DFT results

Compound	Space group	Case	Method	Remark	Result
Mg2Cd5STe6	Cm, #8	-	GLLB-SC	-	calculated band gap E_g 1.82 eV
Zr3Au2In	P4/mmm, #123	+2% uniaxial strain along [001]	LDA	doubtful	elastic strain energy 1.195 meV atom⁻¹
NiCu6Al7	P2/m, #10	-	HSE06	-	E_form -0.26 eV atom⁻¹
CdZn5Se4Te2	P31m, #157	on the lattice of MgZn5Se4Te2	HSE06	-	mean nearest-neighbour distance 2.504 Å; average Cd-site bond length (4 nearest neighbors) 2.664 Å
Sr2CaNP	Imma, #74	-	BLYP+D3	-	E_form -1.34 eV atom⁻¹
Sc2YAlN4	Cm, #8	-	PBEsol	doubtful: the gap is so narrow that the bands may be inverted	average electron effective mass 0.25 m_e
Ca2La2Pd2CuAg	Cm, #8	-	HSE06	-	cell volume per atom 25.9 Å³/atom
VW3O8	Immm	-	r2SCAN	-	net spin moment 0.07 μB/atom
Ti3MoRu2	P-3m1	-	MACE-MPA-0 (machine-learned potential)	-	c44 115.7 GPa; ν_VRH 0.322; isotropic aggregate V_P 6.189 km/s; transverse wave speed c_T in a polycrystalline solid 3.171 km/s; Debye temperature (elastic) 430.4 K
PbHg2S3	P3m1, #156	on the lattice of PbCd2S3	LDA	-	calculated direct gap E_g,dir 0.463 eV
CoAgSn6	R-3, #148	-	PBEsol+DMFT	-	largest lasting magnetic moment of any d shell in the paramagnetic regime 0.138 μB; largest equal-time local magnetic moment of any d shell 1.321 μB; effective mass enhancement 1.118
silver zinc tin sulfide	C2, #5	-	WC	-	cell volume per atom 22.7 Å³/atom
Pr2Zr2O5S2	I4/mmm	-	MACE-MPA-0 (machine-learned potential)	-	E_form -3.12 eV atom⁻¹
SnTiSSe3	Pm, #6	-	PBEsol+DMFT	-	largest lasting magnetic moment of any d shell in the paramagnetic regime 0.000 μB; largest equal-time local magnetic moment of any d shell 1.437 μB; effective mass enhancement 1.021
Hf2ZrVN4	Pmmm, #47	at 9 GPa	HSE06	-	net spin moment 0.25 μB/atom
SrV2MoO8	C2/m	-2.25% biaxial strain in the (010) plane, other dimensions held	MACE-MPA-0 (machine-learned potential)	-	elastic strain energy 8.380 meV atom⁻¹; mean in-plane stress σ_∥ (positive = tensile) -4.016 GPa